formula & symmetry & system & functional & ionization energy [eV] \\
\hline
Ag2MgSnS4 (112) & I-4 & a half-occupied layer of S termination above Ag2MgSn, from the bulk band edges & r²SCAN & 7.08 \\
ZnGeAsP & Cc & (110) surface, ending in half a plane of As over Zn, As and Ge, from the bulk band edges & r²SCAN & 4.56 \\
MgTi11O20 (010) & Cm & Ti2O2 termination above 2 O, from the bulk band edges & HSE & 2.68 \\
BaCaMgF6 (10-11) & P-31c & F (out of BaF2) termination above Mg and F, from the bulk band edges & r²SCAN & 8.88 \\
BaMo3O10 (100) & P2_1/c & 2 O termination above O, from the bulk band edges & HSE & 8.38 \\
Ba2MnB6O12 & R-3 & (10-11) surface, ending in O over O, from the bulk band edges & r²SCAN+U & 5.41 \\
CaAl2As2O7 & R32 & (10-11) surface, ending in half a plane of Ca over O, from the bulk band edges & r²SCAN & 5.83 \\
brannerite-type CuV2O6 (010) & C2/m & a half-occupied layer of CuV2O6 termination above CuV2O6, from the bulk band edges & HSE & 8.48 \\
arsenopyrite FeAsS (010) & - & AsS termination above Fe, from the bulk band edges & r²SCAN & 5.40 \\
AlOCl (001) & Pmmn & Cl termination above Al, from the bulk band edges & r²SCAN+rVV10 & 8.22 \\
rocksalt SrTe (100) & Fm-3m & SrTe termination above SrTe, from the bulk band edges & HSE & 4.92 \\
alpha-PbO2-type ZnF2 (011) & - & F termination above Zn, from the bulk band edges & r²SCAN & 8.51 \\
Mo2Se3S & P-6m2 & (0001) surface, ending in Se over Mo, Se, Se, Mo, Se and Se, from the bulk band edges & r²SCAN+rVV10 & 5.25 \\
Mg2CdO3 & Cc & (33-1) surface, ending in O over Mg2CdO, from the bulk band edges & HSE & 6.63 \\
InGa7Sb8 & F-43m & (110) surface, ending in InGa3Sb4 over Ga4Sb4, from the bulk band edges & HSE & 4.76 \\
Sr6Y2Al4O15 (100) & C2 & O termination above SrYO and Al, from the bulk band edges & HSE & 5.37 \\
LiSr2Al(CN2)4 (11-1) & C2/c & LiAl termination above 3 N, from the bulk band edges & r²SCAN & 6.62 \\
Y4Mo4O11 & Pbam & (010) surface, ending in Y over Y and 4 O, from the bulk band edges & r²SCAN+U & 1.96 \\
Na6CoSe4 (10-10) & P6_3mc & Na termination above 2 Na, from the bulk band edges & r²SCAN & 3.48 \\
Sr2Cu3O4Cl2 (112) & I4/mmm & Cu2O2 termination above Sr, from the bulk band edges & r²SCAN & 4.43 \\
AgC2N3 (010) & Pnma & AgC2N3 termination above AgC2N3, from the bulk band edges & HSE & 6.89 \\
MgB7 & Imma & (010) surface, ending in 2 Mg over B, from the bulk band edges & HSE & 4.58 \\
Cs2In2(Te4O10)(TeO3)2 (11-1) & P-1 & O termination above O (out of CsO2), CsO (out of CsO2) and Te, from the bulk band edges & HSE & 6.70 \\
Ag2Ga2TeSe3 (110) & C2 & Te termination above Ga, from the bulk band edges & HSE & 5.72 \\
high-temperature tetragonal La2CuO4 (101) & - & CuO termination above O, from the bulk band edges & HSE & 5.08 \\
HgBeSe2 (101) & I-42d & a half-occupied layer of Hg termination above Se, from the bulk band edges & r²SCAN & 5.88 \\
Sr2CdAs2 (100) & Cmc2_1 & Sr2CdAs2 termination above Sr2CdAs2, from the bulk band edges & HSE & 4.10 \\
ordered SrSe0.5S0.5 (100) & P4/mmm & a half-occupied layer of SrSe termination above SrS, from the bulk band edges & HSE & 5.35 \\
Al4V2O9 (0001) & P-3c1 & V termination above 3 O, from the bulk band edges & HSE & 4.69 \\
SrBiO3 (11-20) & R3 & 2 O termination above O, from the bulk band edges & r²SCAN & 5.47 \\
ordered MgTe0.5S0.5 (110) & I-42d & Mg termination above TeS, from the bulk band edges & HSE & 6.39 \\
Fe(IO3)3 (11-20) & P6_3 & a half-occupied layer of Fe termination above O, from the bulk band edges & HSE & 8.54 \\